At the r2SCAN level, Mg2PtAuGa [C2/c] (remark: doubtful) shows an energy of mixing from Mg2Pt2Ga and Mg2Au2Ga in the Immm structure of -7.638 meV/atom.